Pt2 S1 Se3 (P-3m1) was studied in r²SCAN+rVV10 (remark: doubtful: it includes the strain energy of another functional's geometry), where its formation energy referenced to the P-3m1 phases of PtSe2 and PtS2 equals 4.231 meV per atom.